Computed values

Al2Sb4Sr3 (#12)
functional: HSE06
calculated minimum direct band gap: 0.18 eV
calculated SOC-corrected band gap: 0.06 eV
calculated direct band gap with SOC: 0.16 eV

Ca2S6ScU (#14)
functional: HSE06
calculated band gap: 2.48 eV

Cl6Cs2CuYb (#225)
functional: r2SCAN+rVV10
Yb local moment: 0.61 μB
Cu local moment: 0.28 μB

CuGa2Lu (#63)
functional: r2SCAN
small-sphere absorption in water over the 400–700 nm range: 13 μm²/μm³
small-sphere absorption in water over the 700–1350 nm range: 4.4 μm²/μm³